{"formula": "polar orthorhombic (Pca21) Hf0.5Zr0.5O2 with Ca on 6.25% of the cation sites and compensating vacancies on 3.12% of the O sites", "case": "(111) film at -2% biaxial strain, one quasi-random Hf15Zr15Ca2O62 cell, uniform polarization reversal through the tetragonal structure", "xc": "r²SCAN+rVV10", "remark": "not checked against measurements; the tetragonal structure is distorted; the reversed state isn't stable", "barrier height to the tetragonal (t) phase [meV per formula unit]": 19.1}